First-principles data

F₃LiTa in #194, -0.8% axial strain in the [1-100] direction by r2SCAN -> theoretical band gap 0.00 eV
B₂NSb in #160 by rSCAN -> theoretical band gap 0.00 eV
GeMgNi₂ in #225, in the Ni₂MgSn lattice by PBE -> theoretical band gap 0.00 eV
Ga₂In₂SSe₃ in #156, under biaxial strain of +2% in the (0001) plane by r²SCAN+D3(BJ) -> theoretical band gap 0.45 eV